Relaxed structures from a DFT study of these cases:
- a 2-atom Zn cluster on monolayer 1T-PtSe2
- a single Zn adatom on monolayer 1T-PtSe2
- a 3-atom Zn cluster on monolayer 1T-PtSe2
- a 4-atom Zn cluster on monolayer 1T-PtSe2
- a 5-atom Zn cluster on monolayer 1T-PtSe2
- a 6-atom Zn cluster on monolayer 1T-PtSe2

They can include metastable forms and reference structures, such as a clean host or a free molecule. Learned potentials proposed many of the starting structures, and made any amorphous part.

A slab (Pt16Se32Zn), relaxed in r2SCAN+rVV10:
49
Lattice="14.7368 0 0 7.3684 12.7624 0 0 0 21.2" pbc="T T F"
Se 12.896 5.341 1.926
Se 11.073 8.497 1.926
Se 14.715 8.496 1.926
Se 3.686 2.128 2.002
Se 7.366 2.128 2.002
Se 11.05 2.088 2.026
Se 14.739 2.088 2.026
Se 5.526 5.315 2.002
Se 9.197 5.31 1.98
Se 16.592 5.31 1.981
Se 7.333 8.526 2.026
Se 18.456 8.526 2.025
Se 9.178 11.72 2.026
Se 12.895 11.714 1.981
Se 16.612 11.721 2.025
Se 20.263 11.699 2.087
Pt 3.685 0.001 3.324
Pt 7.368 0.001 3.324
Pt 1.843 3.191 3.324
Pt 5.526 3.191 3.329
Pt 9.21 3.191 3.324
Pt 12.895 3.205 3.293
Pt 3.685 6.38 3.324
Pt 7.368 6.38 3.324
Pt 11.056 6.383 3.272
Pt 14.734 6.383 3.273
Pt 9.223 9.565 3.293
Pt 12.895 9.568 3.273
Pt 16.566 9.565 3.292
Pt 0.002 0.001 3.406
Pt 11.05 0.001 3.406
Pt 5.526 9.569 3.406
Se 5.526 1.058 4.648
Se 3.679 4.257 4.648
Se 7.373 4.257 4.648
Se 11.062 4.274 4.619
Se 14.727 4.273 4.62
Se 9.232 7.443 4.619
Se 12.894 7.445 4.59
Se 16.558 7.444 4.62
Se 11.064 10.618 4.62
Se 14.725 10.618 4.62
Se 1.866 1.077 4.679
Se 9.186 1.078 4.679
Se 12.895 1.114 4.728
Se 5.527 7.417 4.679
Se 7.412 10.61 4.727
Se 18.377 10.61 4.727
Zn 20.259 11.696 6.328

A slab (Pt16Se32Zn), relaxed in r2SCAN+rVV10:
49
Lattice="14.7368 0 0 7.3684 12.7624 0 0 0 21.2" pbc="T T F"
Se 7.388 2.118 1.923
Se 11.031 2.114 1.924
Se 16.58 11.72 1.923
Se 3.648 2.145 2.026
Se 14.773 2.145 2.026
Se 5.493 5.34 2.028
Se 9.21 5.334 1.98
Se 12.928 5.34 2.026
Se 7.37 8.509 2.003
Se 11.05 8.51 2.002
Se 14.735 8.468 2.026
Se 18.423 8.468 2.027
Se 9.21 11.696 2.002
Se 12.881 11.691 1.979
Se 20.277 11.691 1.98
Se 16.579 5.318 2.09
Pt 0.001 -0.001 3.324
Pt 3.684 -0.001 3.323
Pt 7.372 0.002 3.269
Pt 11.05 0.002 3.271
Pt 5.539 3.183 3.292
Pt 9.21 3.187 3.271
Pt 12.882 3.183 3.292
Pt 7.369 6.382 3.326
Pt 11.052 6.382 3.324
Pt 5.527 9.572 3.326
Pt 9.21 9.572 3.33
Pt 12.894 9.572 3.323
Pt 16.579 9.586 3.292
Pt 1.842 3.188 3.408
Pt 3.686 6.382 3.409
Pt 14.735 6.383 3.408
Se 5.549 1.062 4.617
Se 9.21 1.063 4.587
Se 12.873 1.062 4.619
Se 7.38 4.235 4.619
Se 11.041 4.236 4.619
Se 9.211 7.439 4.649
Se 7.364 10.639 4.649
Se 11.058 10.639 4.648
Se 14.747 10.656 4.617
Se 18.411 10.655 4.619
Se 1.843 1.035 4.679
Se 3.729 4.228 4.73
Se 14.692 4.228 4.73
Se 5.55 7.459 4.681
Se 12.87 7.459 4.68
Se 16.579 7.497 4.73
Zn 16.581 5.318 6.324

A slab (Pt16Se32Zn), relaxed in PBEsol:
49
Lattice="14.8016 0 0 7.4008 12.8186 0 0 0 21.2933" pbc="T T F"
Se 3.702 2.137 2.044
Se 7.4 2.137 2.044
Se 5.551 5.34 2.044
Se 9.238 5.334 2.024
Se 16.665 5.334 2.024
Se 12.951 5.365 1.973
Se 11.122 8.533 1.973
Se 14.78 8.533 1.973
Se 12.952 11.765 2.024
Se 11.1 2.095 2.071
Se 14.803 2.095 2.07
Se 7.364 8.565 2.071
Se 18.538 8.565 2.071
Se 9.216 11.772 2.07
Se 16.687 11.772 2.071
Se 20.352 11.75 2.135
Pt 3.701 0.001 3.337
Pt 7.401 0.001 3.337
Pt 1.851 3.204 3.337
Pt 5.551 3.205 3.34
Pt 9.25 3.204 3.337
Pt 12.952 3.218 3.307
Pt 3.701 6.409 3.337
Pt 7.4 6.409 3.337
Pt 11.104 6.411 3.289
Pt 14.799 6.411 3.289
Pt 9.263 9.607 3.307
Pt 12.951 9.611 3.289
Pt 16.64 9.607 3.307
Pt 0.001 0 3.426
Pt 11.101 0 3.426
Pt 5.551 9.613 3.426
Se 5.551 1.063 4.63
Se 3.696 4.275 4.63
Se 7.405 4.275 4.63
Se 11.111 4.29 4.604
Se 14.792 4.29 4.604
Se 9.271 7.477 4.604
Se 12.952 7.478 4.578
Se 16.632 7.477 4.604
Se 11.112 10.665 4.604
Se 14.791 10.665 4.604
Se 1.876 1.083 4.663
Se 9.226 1.083 4.664
Se 12.952 1.12 4.713
Se 5.551 7.448 4.664
Se 7.446 10.656 4.713
Se 18.457 10.656 4.713
Zn 20.351 11.749 6.315

A slab (Pt16Se32Zn), relaxed in rev-vdW-DF2:
49
Lattice="14.8747 0 0 7.4374 12.8819 0 0 0 21.3984" pbc="T T F"
Se 3.721 2.148 2.033
Se 7.435 2.148 2.033
Se 11.152 2.127 2.04
Se 14.879 2.127 2.04
Se 5.578 5.365 2.033
Se 9.29 5.364 2.022
Se 13.015 5.381 1.994
Se 16.741 5.363 2.022
Se 7.418 8.594 2.04
Se 11.168 8.58 1.994
Se 14.863 8.581 1.994
Se 18.613 8.595 2.04
Se 9.282 11.822 2.04
Se 13.015 11.816 2.022
Se 16.75 11.822 2.04
Se 20.453 11.808 2.076
Pt 13.015 3.225 3.336
Pt 11.157 6.441 3.334
Pt 14.874 6.441 3.332
Pt 9.301 9.659 3.336
Pt 13.015 9.66 3.332
Pt 16.73 9.659 3.337
Pt 0 0 3.398
Pt 3.719 0.001 3.358
Pt 7.437 0.001 3.357
Pt 11.156 0 3.399
Pt 1.861 3.22 3.358
Pt 5.578 3.22 3.363
Pt 9.296 3.22 3.357
Pt 3.719 6.44 3.357
Pt 7.437 6.44 3.357
Pt 5.578 9.662 3.399
Se 1.871 1.08 4.7
Se 5.579 1.07 4.685
Se 9.285 1.08 4.7
Se 13.015 1.108 4.711
Se 3.716 4.296 4.685
Se 7.441 4.296 4.685
Se 11.162 4.3 4.668
Se 14.869 4.301 4.668
Se 5.578 7.501 4.7
Se 9.305 7.517 4.668
Se 13.016 7.515 4.654
Se 16.725 7.516 4.668
Se 7.467 10.718 4.711
Se 11.159 10.726 4.668
Se 14.871 10.726 4.667
Se 18.564 10.718 4.711
Zn 20.454 11.812 6.981

A slab (Pt16Se32Zn2), relaxed in r2SCAN+rVV10:
50
Lattice="14.7368 0 0 7.3684 12.7624 0 0 0 21.2" pbc="T T F"
Se 14.729 8.557 1.937
Se 12.937 11.649 1.923
Se 16.57 11.681 1.942
Se 7.362 2.135 1.964
Se 11.053 2.143 1.977
Se 14.738 2.096 2.047
Se 3.662 2.151 1.99
Se 5.528 5.329 2.001
Se 9.208 5.33 2.001
Se 16.572 5.297 2.024
Se 12.907 5.353 2.004
Se 7.36 8.527 2.036
Se 11.07 8.481 1.987
Se 18.445 8.508 2.007
Se 9.168 11.711 2.028
Se 20.299 11.704 2.041
Pt 11.035 -0.001 3.292
Pt 5.526 3.192 3.309
Pt 9.2 3.192 3.307
Pt 12.875 3.189 3.323
Pt 3.684 6.381 3.333
Pt 7.369 6.387 3.337
Pt 11.054 6.38 3.339
Pt 14.742 6.414 3.309
Pt 9.229 9.57 3.332
Pt 12.9 9.564 3.308
Pt 16.577 9.57 3.297
Pt 11.076 12.755 3.268
Pt 14.738 12.752 3.271
Pt 1.843 3.184 3.365
Pt 20.253 9.579 3.373
Pt 7.369 12.76 3.413
Se 5.537 1.045 4.6
Se 9.194 1.055 4.611
Se 7.366 4.248 4.643
Se 11.04 4.249 4.646
Se 12.906 7.456 4.649
Se 16.575 7.46 4.645
Se 11.082 10.644 4.627
Se 14.743 10.639 4.615
Se 1.904 1.058 4.704
Se 12.822 1.062 4.697
Se 14.713 4.216 4.723
Se 3.697 4.256 4.66
Se 5.521 7.438 4.672
Se 9.219 7.446 4.665
Se 7.373 10.616 4.737
Se 18.385 10.655 4.652
Zn 14.834 2.045 6.355
Zn 21.482 12.415 6.75

A slab (Pt16Se32Zn2), relaxed in r2SCAN+rVV10:
50
Lattice="14.7368 0 0 7.3684 12.7624 0 0 0 21.2" pbc="T T F"
Se 11.109 2.079 1.924
Se 14.72 2.123 1.94
Se 20.241 11.763 1.928
Se 3.71 2.127 1.994
Se 7.377 2.131 2.026
Se 9.187 5.315 2.024
Se 12.899 5.332 1.998
Se 16.604 5.344 2.033
Se 7.378 8.477 1.989
Se 11.069 8.509 2
Se 14.742 8.502 2.034
Se 18.409 8.471 2.024
Se 9.217 11.693 1.971
Se 12.905 11.688 2.009
Se 16.563 11.712 2.006
Se 5.502 5.329 2.056
Pt 7.366 0.003 3.345
Pt 11.048 0.006 3.312
Pt 14.731 0.007 3.273
Pt 1.833 3.177 3.289
Pt 9.244 3.172 3.297
Pt 12.893 3.186 3.288
Pt 11.051 6.379 3.323
Pt 9.214 9.57 3.305
Pt 12.899 9.57 3.346
Pt 16.585 9.583 3.339
Pt 20.27 9.593 3.266
Pt 11.052 12.756 3.311
Pt 5.514 3.182 3.354
Pt 7.362 6.393 3.364
Pt 14.735 6.37 3.353
Pt 18.418 6.385 3.406
Se 1.828 1.057 4.611
Se 9.227 1.07 4.647
Se 12.902 1.067 4.61
Se 11.062 4.238 4.626
Se 14.732 4.218 4.634
Se 7.359 10.65 4.594
Se 11.04 10.638 4.643
Se 18.447 10.65 4.63
Se 5.514 1.053 4.661
Se 3.647 4.21 4.701
Se 7.333 4.268 4.74
Se 12.887 7.434 4.662
Se 5.544 7.499 4.703
Se 9.22 7.455 4.653
Se 16.56 7.459 4.719
Se 14.743 10.641 4.668
Zn 5.509 5.382 6.288
Zn 17.986 6.35 6.923

A slab (Pt16Se32Zn2), relaxed in r2SCAN+rVV10:
50
Lattice="14.7368 0 0 7.3684 12.7624 0 0 0 21.2" pbc="T T F"
Se 14.743 8.532 1.936
Se 12.911 11.69 1.935
Se 16.568 11.686 1.942
Se 3.663 2.148 2.006
Se 7.362 2.14 1.973
Se 11.062 2.141 1.989
Se 5.528 5.325 2.004
Se 9.206 5.329 1.993
Se 12.919 5.315 2.006
Se 16.572 5.295 2.029
Se 7.364 8.524 2.029
Se 11.058 8.498 1.97
Se 18.435 8.501 1.999
Se 9.17 11.712 2.034
Se 20.297 11.707 2.04
Se 14.737 2.097 2.062
Pt 11.038 -0.001 3.298
Pt 5.527 3.193 3.319
Pt 9.204 3.195 3.307
Pt 12.878 3.184 3.346
Pt 3.684 6.38 3.332
Pt 7.369 6.386 3.334
Pt 11.059 6.383 3.313
Pt 14.741 6.404 3.309
Pt 9.225 9.57 3.332
Pt 12.902 9.572 3.28
Pt 16.576 9.571 3.293
Pt 11.067 12.757 3.293
Pt 14.736 12.76 3.276
Pt 1.844 3.182 3.374
Pt 20.252 9.574 3.355
Pt 7.367 12.757 3.416
Se 5.54 1.051 4.618
Se 9.196 1.058 4.615
Se 7.37 4.249 4.642
Se 11.038 4.26 4.645
Se 9.227 7.442 4.648
Se 12.901 7.461 4.626
Se 16.576 7.461 4.643
Se 11.085 10.639 4.626
Se 14.735 10.637 4.603
Se 18.388 10.649 4.644
Se 1.895 1.052 4.709
Se 12.834 1.057 4.702
Se 14.719 4.232 4.724
Se 3.696 4.258 4.667
Se 5.52 7.44 4.665
Se 7.369 10.605 4.725
Zn 14.785 2.093 6.439
Zn 21.637 12.408 6.882

A slab (Pt16Se32Zn2), relaxed in r2SCAN+rVV10:
50
Lattice="14.7368 0 0 7.3684 12.7624 0 0 0 21.2" pbc="T T F"
Se 18.421 8.529 1.932
Se 16.607 11.688 1.931
Se 20.246 11.694 1.937
Se 7.343 2.131 2.027
Se 11.051 2.142 1.994
Se 14.764 2.153 2.039
Se 5.535 5.289 2.005
Se 9.218 5.315 2.003
Se 12.906 5.308 2.028
Se 16.571 5.277 2.035
Se 7.378 8.497 1.973
Se 11.059 8.499 1.995
Se 14.728 8.513 1.975
Se 9.233 11.701 1.994
Se 12.894 11.722 2.013
Se 3.659 2.142 2.065
Pt 9.208 3.189 3.33
Pt 7.371 6.381 3.318
Pt 11.057 6.379 3.335
Pt 14.743 6.394 3.336
Pt 18.425 6.396 3.292
Pt 9.212 9.565 3.31
Pt 12.898 9.576 3.316
Pt 16.583 9.578 3.279
Pt 20.261 9.573 3.274
Pt 7.36 12.75 3.295
Pt 14.758 12.753 3.306
Pt 18.419 12.76 3.288
Pt 5.521 3.199 3.375
Pt 12.89 3.179 3.35
Pt 16.575 3.193 3.418
Pt 11.039 12.755 3.358
Se 9.222 1.049 4.637
Se 12.889 1.029 4.639
Se 9.207 7.449 4.644
Se 5.522 7.463 4.616
Se 16.6 7.472 4.627
Se 7.355 10.627 4.615
Se 14.756 10.633 4.625
Se 18.423 10.634 4.599
Se 1.806 1.016 4.707
Se 5.5 1.066 4.73
Se 11.045 4.249 4.662
Se 3.701 4.306 4.712
Se 7.379 4.263 4.666
Se 14.711 4.27 4.721
Se 12.899 7.459 4.651
Se 11.051 10.618 4.652
Zn 3.65 2.169 6.394
Zn 16.11 3.141 6.961

A slab (Pt16Se32Zn2), relaxed in r2SCAN+rVV10:
50
Lattice="14.7368 0 0 7.3684 12.7624 0 0 0 21.2" pbc="T T F"
Se 11.049 8.527 1.934
Se 9.237 11.682 1.931
Se 12.874 11.689 1.931
Se 3.68 2.136 1.986
Se 14.715 2.12 2.021
Se 7.397 2.155 2.036
Se 5.54 5.31 2.03
Se 9.201 5.28 2.037
Se 12.905 5.294 1.996
Se 16.59 5.316 1.998
Se 7.355 8.504 1.988
Se 14.749 8.503 1.971
Se 18.427 8.501 2
Se 16.607 11.705 1.999
Se 20.251 11.721 2.025
Se 11.028 2.142 2.065
Pt 1.84 3.186 3.322
Pt 5.519 3.178 3.343
Pt 3.689 6.378 3.335
Pt 7.376 6.392 3.346
Pt 11.059 6.395 3.292
Pt 14.742 6.383 3.311
Pt 5.527 9.575 3.325
Pt 9.213 9.575 3.284
Pt 12.892 9.573 3.272
Pt 16.581 9.568 3.314
Pt 7.387 12.75 3.307
Pt 11.05 12.756 3.282
Pt 14.726 12.75 3.29
Pt 11.041 -0.001 3.37
Pt 9.207 3.194 3.417
Pt 12.893 3.204 3.365
Se 1.854 1.047 4.632
Se 5.517 1.028 4.631
Se 16.574 7.448 4.643
Se 9.237 7.469 4.634
Se 12.894 7.462 4.614
Se 7.387 10.632 4.634
Se 11.055 10.634 4.597
Se 14.72 10.629 4.613
Se 9.174 1.022 4.71
Se 12.873 1.08 4.734
Se 3.675 4.245 4.657
Se 7.343 4.27 4.722
Se 11.073 4.308 4.708
Se 14.75 4.264 4.657
Se 5.528 7.456 4.659
Se 18.418 10.621 4.661
Zn 10.995 2.142 6.385
Zn 8.933 3.497 6.984

A slab (Pt16Se32Zn2), relaxed in r2SCAN+rVV10:
50
Lattice="14.7368 0 0 7.3684 12.7624 0 0 0 21.2" pbc="T T F"
Se 3.695 2.121 2.021
Se 7.37 2.133 2.01
Se 11.039 2.118 2.027
Se 14.736 2.134 2.006
Se 5.521 5.316 1.98
Se 9.217 5.325 1.974
Se 12.9 5.314 2.006
Se 16.573 5.315 2.005
Se 7.369 8.509 1.956
Se 11.049 8.499 1.975
Se 14.738 8.524 2.026
Se 18.419 8.502 1.98
Se 9.207 11.704 1.981
Se 12.89 11.695 2.01
Se 16.587 11.695 2.015
Se 20.269 11.704 1.981
Pt 0 -0.001 3.317
Pt 7.368 -0.001 3.314
Pt 1.843 3.19 3.335
Pt 5.533 3.206 3.338
Pt 9.203 3.209 3.337
Pt 12.893 3.19 3.337
Pt 3.686 6.381 3.314
Pt 7.369 6.384 3.294
Pt 11.051 6.382 3.314
Pt 14.737 6.382 3.336
Pt 5.528 9.571 3.296
Pt 9.209 9.571 3.295
Pt 12.875 9.568 3.336
Pt 16.599 9.569 3.342
Pt 11.042 12.749 3.337
Pt 18.433 12.746 3.343
Se 5.534 7.449 4.624
Se 9.203 7.449 4.623
Se 7.369 10.626 4.625
Se 1.834 1.058 4.655
Se 5.533 1.059 4.684
Se 9.2 1.059 4.692
Se 12.905 1.058 4.657
Se 3.685 4.265 4.654
Se 7.367 4.289 4.653
Se 11.051 4.266 4.655
Se 14.737 4.254 4.658
Se 12.884 7.44 4.654
Se 16.59 7.438 4.656
Se 11.024 10.619 4.654
Se 14.736 10.645 4.69
Se 18.453 10.616 4.658
Zn 14.76 12.748 6.414
Zn 6.903 0.158 8.938

A slab (Pt16Se32Zn2), relaxed in PBEsol:
50
Lattice="14.8016 0 0 7.4008 12.8186 0 0 0 21.2933" pbc="T T F"
Se 11.101 2.151 2.037
Se 5.557 5.312 2.047
Se 9.259 5.339 2.044
Se 7.41 8.536 2.014
Se 11.108 8.537 2.037
Se 14.793 8.551 2.02
Se 18.501 8.566 1.977
Se 16.677 11.741 1.977
Se 20.336 11.746 1.984
Se 9.272 11.754 2.038
Se 7.375 2.139 2.07
Se 3.673 2.152 2.112
Se 14.83 2.165 2.088
Se 12.966 5.329 2.075
Se 16.642 5.297 2.084
Se 12.952 11.774 2.057
Pt 9.249 3.204 3.341
Pt 7.404 6.409 3.328
Pt 11.106 6.407 3.346
Pt 18.506 6.423 3.307
Pt 9.252 9.607 3.322
Pt 12.955 9.618 3.33
Pt 16.656 9.62 3.293
Pt 20.35 9.615 3.287
Pt 7.393 12.807 3.311
Pt 14.822 12.81 3.321
Pt 18.501 12.816 3.301
Pt 5.544 3.213 3.39
Pt 12.946 3.193 3.369
Pt 16.649 3.205 3.443
Pt 14.809 6.423 3.354
Pt 11.088 12.812 3.374
Se 12.944 1.031 4.624
Se 9.263 1.055 4.62
Se 7.412 4.284 4.647
Se 11.091 4.269 4.645
Se 5.547 7.495 4.598
Se 9.247 7.48 4.624
Se 12.954 7.492 4.636
Se 16.674 7.506 4.612
Se 7.388 10.673 4.598
Se 11.099 10.664 4.634
Se 14.821 10.679 4.611
Se 18.505 10.681 4.584
Se 1.815 1.02 4.698
Se 5.528 1.069 4.709
Se 3.719 4.326 4.701
Se 14.774 4.29 4.712
Zn 3.697 2.177 6.381
Zn 16.203 3.151 6.843

A slab (Pt16Se32Zn2), relaxed in rev-vdW-DF2:
50
Lattice="14.8747 0 0 7.4374 12.8819 0 0 0 21.3984" pbc="T T F"
Se 7.416 2.154 2.049
Se 11.151 2.156 2.02
Se 5.583 5.343 2.038
Se 9.3 5.367 2.032
Se 13.02 5.362 2.043
Se 7.444 8.581 2.014
Se 11.158 8.583 2.028
Se 14.867 8.596 2.008
Se 18.594 8.607 1.979
Se 9.314 11.812 2.031
Se 13.01 11.825 2.04
Se 16.759 11.797 1.973
Se 20.44 11.804 1.985
Se 3.703 2.156 2.086
Se 14.898 2.168 2.059
Se 16.729 5.333 2.055
Pt 18.596 6.451 3.332
Pt 9.297 9.658 3.35
Pt 16.737 9.665 3.321
Pt 20.45 9.663 3.321
Pt 7.432 12.875 3.336
Pt 14.891 12.875 3.334
Pt 18.592 12.88 3.327
Pt 1.859 3.22 3.432
Pt 5.574 3.224 3.403
Pt 9.295 3.22 3.359
Pt 13.011 3.215 3.368
Pt 7.439 6.441 3.354
Pt 11.158 6.44 3.361
Pt 14.877 6.45 3.356
Pt 13.017 9.664 3.35
Pt 11.148 12.878 3.39
Se 18.594 10.735 4.645
Se 1.833 1.039 4.729
Se 5.58 1.062 4.732
Se 9.305 1.062 4.669
Se 13.01 1.052 4.672
Se 3.73 4.334 4.732
Se 7.448 4.301 4.699
Se 11.151 4.29 4.688
Se 14.851 4.311 4.724
Se 5.572 7.527 4.66
Se 9.294 7.516 4.681
Se 13.019 7.523 4.681
Se 16.746 7.531 4.663
Se 7.426 10.731 4.661
Se 11.155 10.721 4.69
Se 14.889 10.734 4.662
Zn 3.732 2.18 6.631
Zn 16.198 3.188 7.276

A slab (Pt16Se32Zn2), relaxed in PBEsol:
50
Lattice="14.8016 0 0 7.4008 12.8186 0 0 0 21.2933" pbc="T T F"
Se 5.545 5.34 2.025
Se 9.257 5.348 2.019
Se 16.646 5.338 2.05
Se 7.401 8.547 2.001
Se 11.098 8.537 2.02
Se 18.5 8.54 2.025
Se 9.247 11.756 2.026
Se 20.358 11.755 2.025
Se 3.711 2.13 2.066
Se 7.402 2.142 2.055
Se 11.088 2.127 2.072
Se 14.801 2.143 2.051
Se 12.957 5.337 2.05
Se 14.803 8.561 2.07
Se 12.946 11.746 2.055
Se 16.66 11.746 2.06
Pt 0 -0.001 3.331
Pt 7.401 -0.001 3.328
Pt 1.851 3.204 3.35
Pt 3.702 6.409 3.328
Pt 7.401 6.412 3.308
Pt 11.1 6.41 3.329
Pt 5.552 9.613 3.311
Pt 9.249 9.613 3.31
Pt 5.557 3.22 3.352
Pt 9.244 3.224 3.352
Pt 12.95 3.204 3.351
Pt 14.802 6.411 3.35
Pt 12.931 9.61 3.351
Pt 16.672 9.611 3.357
Pt 11.091 12.805 3.352
Pt 18.515 12.802 3.358
Se 1.842 1.063 4.64
Se 12.962 1.062 4.642
Se 3.701 4.284 4.639
Se 7.4 4.308 4.637
Se 11.1 4.285 4.639
Se 14.802 4.273 4.643
Se 5.559 7.482 4.608
Se 9.243 7.482 4.607
Se 12.941 7.472 4.639
Se 16.663 7.47 4.64
Se 7.401 10.673 4.61
Se 11.072 10.666 4.638
Se 18.534 10.663 4.643
Se 5.558 1.064 4.668
Se 9.241 1.063 4.676
Se 14.8 10.691 4.675
Zn 14.825 12.804 6.406
Zn 6.934 0.158 8.941

A slab (Pt16Se32Zn2), relaxed in rev-vdW-DF2:
50
Lattice="14.8747 0 0 7.4374 12.8819 0 0 0 21.3984" pbc="T T F"
Se 3.724 2.144 2.042
Se 7.439 2.146 2.041
Se 11.148 2.142 2.047
Se 14.874 2.151 2.034
Se 5.574 5.368 2.017
Se 9.3 5.376 2.01
Se 13.018 5.363 2.032
Se 16.733 5.365 2.033
Se 7.437 8.591 2.005
Se 11.149 8.581 2.01
Se 14.875 8.598 2.045
Se 18.595 8.583 2.017
Se 9.291 11.809 2.015
Se 13.017 11.808 2.038
Se 16.736 11.808 2.043
Se 20.46 11.809 2.015
Pt 7.437 6.442 3.336
Pt 11.155 6.441 3.348
Pt 5.577 9.662 3.34
Pt 9.296 9.662 3.339
Pt 0.001 0 3.351
Pt 7.437 -0.001 3.362
Pt 1.859 3.221 3.363
Pt 5.581 3.226 3.364
Pt 9.293 3.23 3.364
Pt 13.015 3.22 3.365
Pt 3.72 6.441 3.351
Pt 14.875 6.441 3.359
Pt 13.005 9.659 3.362
Pt 16.743 9.66 3.367
Pt 11.152 12.876 3.361
Pt 18.599 12.874 3.367
Se 1.855 1.071 4.685
Se 5.579 1.071 4.708
Se 9.293 1.073 4.713
Se 13.022 1.07 4.688
Se 3.719 4.299 4.686
Se 7.436 4.315 4.682
Se 11.155 4.302 4.685
Se 14.874 4.296 4.687
Se 5.583 7.516 4.667
Se 9.293 7.516 4.664
Se 13.01 7.51 4.683
Se 16.738 7.509 4.685
Se 7.437 10.732 4.667
Se 11.139 10.727 4.679
Se 14.873 10.736 4.712
Se 18.612 10.724 4.687
Zn 14.923 12.874 6.777
Zn 13.696 12.762 9.281

A slab (Pt16Se32Zn3), relaxed in r2SCAN+rVV10:
51
Lattice="14.7368 0 0 7.3684 12.7624 0 0 0 21.2" pbc="T T F"
Se 3.665 2.133 2.034
Se 7.423 2.062 1.97
Se 11.031 2.099 1.982
Se 14.755 2.135 2.034
Se 5.515 5.307 2.002
Se 9.207 5.316 1.981
Se 12.901 5.305 2.003
Se 16.579 5.301 2.001
Se 7.395 8.492 1.972
Se 11.036 8.498 1.977
Se 14.717 8.504 1.969
Se 18.443 8.502 1.967
Se 9.21 11.702 2.014
Se 12.904 11.705 2.032
Se 20.25 11.706 2.019
Se 16.566 11.794 1.966
Pt 16.578 9.599 3.248
Pt 3.684 -0.001 3.349
Pt 11.039 0.022 3.343
Pt 14.734 -0.001 3.344
Pt 5.539 3.184 3.311
Pt 9.214 3.178 3.312
Pt 12.885 3.186 3.328
Pt 3.692 6.388 3.316
Pt 7.371 6.373 3.31
Pt 11.047 6.374 3.31
Pt 14.727 6.385 3.313
Pt 5.542 9.555 3.306
Pt 9.212 9.565 3.32
Pt 12.885 9.556 3.318
Pt 7.377 0.013 3.362
Pt 1.843 3.193 3.372
Se 7.371 4.245 4.627
Se 11.045 4.252 4.638
Se 5.539 7.436 4.639
Se 9.21 7.435 4.637
Se 12.883 7.432 4.643
Se 16.579 7.462 4.579
Se 7.366 10.619 4.645
Se 1.84 1.055 4.678
Se 5.527 1.076 4.67
Se 9.213 1.082 4.68
Se 12.892 1.069 4.667
Se 3.644 4.296 4.732
Se 14.768 4.288 4.72
Se 11.055 10.619 4.653
Se 14.756 10.635 4.677
Se 18.393 10.641 4.663
Zn 16.589 5.443 6.351
Zn 16.6 9.896 6.506
Zn 16.538 7.616 7.543

A slab (Pt16Se32Zn3), relaxed in r2SCAN+rVV10:
51
Lattice="14.7368 0 0 7.3684 12.7624 0 0 0 21.2" pbc="T T F"
Se 9.205 11.705 1.948
Se 12.901 11.74 1.944
Se 20.243 11.765 1.935
Se 7.366 2.131 1.979
Se 11.077 2.105 1.963
Se 3.686 2.151 1.963
Se 14.741 2.152 1.958
Se 5.524 5.321 2.031
Se 12.901 5.328 2.026
Se 9.209 5.361 2.017
Se 16.595 5.354 2.011
Se 7.348 8.484 2.009
Se 11.073 8.496 2.013
Se 16.577 11.667 2.007
Se 14.718 8.486 2.059
Se 18.43 8.484 2.058
Pt 3.68 0.005 3.274
Pt 14.734 0.014 3.272
Pt 5.512 3.175 3.318
Pt 9.214 3.176 3.289
Pt 12.911 3.175 3.309
Pt 16.577 3.203 3.31
Pt 9.208 9.591 3.288
Pt 12.88 9.613 3.33
Pt 20.273 9.608 3.312
Pt 14.736 12.76 3.304
Pt 18.417 12.757 3.311
Pt 14.749 6.349 3.376
Pt 3.684 6.355 3.385
Pt 7.364 6.382 3.363
Pt 11.061 6.383 3.354
Pt 16.577 9.559 3.362
Se 5.513 1.047 4.621
Se 9.211 1.042 4.64
Se 1.841 1.052 4.607
Se 12.905 1.052 4.62
Se 7.378 10.677 4.609
Se 11.026 10.677 4.625
Se 3.679 4.212 4.676
Se 7.359 4.209 4.668
Se 11.053 4.207 4.65
Se 14.74 4.212 4.673
Se 12.91 7.421 4.748
Se 16.58 7.43 4.699
Se 9.216 7.494 4.655
Se 14.725 10.658 4.652
Se 18.433 10.654 4.652
Se 5.519 7.419 4.753
Zn 6.824 6.05 6.502
Zn 11.495 6.177 6.498
Zn 9.164 6.014 7.176

A slab (Pt16Se32Zn3), relaxed in r2SCAN+rVV10:
51
Lattice="14.7368 0 0 7.3684 12.7624 0 0 0 21.2" pbc="T T F"
Se 11.115 2.075 1.918
Se 20.233 11.76 1.899
Se 14.749 2.131 1.963
Se 9.191 5.335 2.009
Se 12.89 5.322 1.982
Se 16.602 5.311 2.017
Se 7.372 8.474 1.997
Se 11.059 8.509 1.995
Se 14.724 8.512 1.998
Se 18.409 8.507 1.972
Se 9.236 11.709 1.999
Se 12.876 11.702 2.018
Se 16.606 11.664 1.952
Se 3.714 2.143 2.053
Se 7.331 2.151 2.055
Se 5.527 5.293 2.061
Pt 14.721 0.003 3.271
Pt 9.241 3.18 3.283
Pt 12.897 3.181 3.287
Pt 16.567 3.186 3.344
Pt 11.055 6.382 3.321
Pt 14.737 6.38 3.314
Pt 9.209 9.572 3.313
Pt 12.893 9.57 3.337
Pt 16.574 9.57 3.317
Pt 20.258 9.589 3.257
Pt 14.754 12.75 3.306
Pt 18.422 12.753 3.287
Pt 3.691 -0.001 3.362
Pt 5.504 3.207 3.433
Pt 7.375 6.379 3.369
Pt 18.422 6.397 3.354
Se 9.23 1.057 4.61
Se 12.891 1.056 4.606
Se 11.064 4.233 4.612
Se 14.715 4.251 4.641
Se 12.903 7.435 4.644
Se 7.341 10.646 4.594
Se 14.75 10.636 4.644
Se 18.432 10.639 4.613
Se 1.834 1.057 4.699
Se 5.529 1.05 4.738
Se 3.615 4.285 4.734
Se 5.532 7.444 4.722
Se 9.224 7.457 4.658
Se 16.567 7.456 4.655
Se 11.042 10.627 4.662
Se 7.376 4.273 4.754
Zn 5.685 5.443 6.313
Zn 3.637 1.957 6.36
Zn 4.536 3.804 7.717
